Simulation summary

compound & system & functional & remark & interaction energy at a separation of 1.6 Å [eV] & interaction energy at a separation of 1.8 Å [eV] & interaction energy at a separation of 2 Å [eV] & interaction energy at a separation of 2.2 Å [eV] \\
\hline
free pair of neutral cobalt and gold atoms & lowest state found, E(AB) − E(A) − E(B) & scalar-relativistic r2SCAN & not checked against measurements; r2SCAN's free Co atom has a configuration that isn't the lowest in CCSD(T) & 8.677 & 1.549 & -1.356 & -2.329 \\